harmonic transition-state theory on RPBE//rev-vdW-DF2 run on the reaction CH3CH2I* → CH3CHI* + H* on Ru(0001) precovered with 1.3 dmpd per nm², 1.59 nm² cell, dmpd: 2,4-dimethylpentadienyl (remark: any barrier to entering the layer is left out; only an estimate, as no saddle converged; further bonds break past the saddle) finished: log10 of the reactive uptake coefficient at 300 °C, excluding site blocking by the layer = -10.9
harmonic transition-state theory on r2SCAN+rVV10//rev-vdW-DF2 run on the reaction Mo(CH2CHCH2)4* → Mo(CH2CHCH2)3* + CH2CHCH2* on Mo(110) precovered with 9.1 NH per nm², 1.75 nm² cell (remark: the same calculation in rev-vdW-DF2 missed its lab check on clean surfaces' barriers; the layer has a lower arrangement that the search missed; any barrier to entering the layer is left out; may be too fast, as any rise to the separated fragments isn't counted) finished: log10 of the reactive uptake coefficient at 300 °C, excluding site blocking by the layer = 0.0